When the (101) surface of Rb6PtTe2 (Immm) is calculated with r2SCAN+rVV10, the ionisation energy is 2.85 eV. When the (102) face of Cu2BeSiS4 (I-42m, #121) is calculated with r2SCAN, the ionisation energy is 5.46 eV. When the (110) surface of Pb3O4 (P42/mbc) is calculated with r2SCAN, the ionisation energy is 5.22 eV. We ran r2SCAN on the (100) face of LiAgF4 (I4/mcm, #140) and found that its ionisation energy is 9.25 eV.